glassy InGaZnO$_4$, H atom (neighbours Zn at 1.75 Å (which has 3 O), In at 2.13 Å (5 O); nearest O at 2.59 and 2.70 Å; H at 1.91 Å) at an O vacancy holding two H (charge +1; as two H on metals; the missing O was bonded to 3 In and 1 Zn; nearest metals Zn at 1.7 Å, In at 2.3 Å, In at 2.3 Å, In at 2.5 Å and Zn at 3.0 Å) by r²SCAN (remark: a learned potential made the glass; the structure isn't a minimum in HSE06; this form is never the stable one in HSE06) → isotropic hyperfine coupling a$_{iso}$(¹H) 528 MHz, ¹H HFCC (smallest-magnitude principal component) 526 MHz, ¹H A-tensor principal value (middle by absolute value) 528 MHz, principal value of A(¹H) with the largest magnitude 531 MHz